Calculated properties

## orthorhombic NaLiCl2 [Amm2]
r2SCAN+D3(BJ)-ATM results
mean electronic dielectric constant ε_∞: 2.281
directionally averaged long-wavelength refractive index: 1.510

## cubic MgHfPtZn [F-43m], -1.5% equibiaxial strain in (001)
MACE-MPA-0 (machine-learned potential) results
remark: without LO-TO splitting
maximum zone-center phonon frequency (no LO-TO splitting): 265 cm-1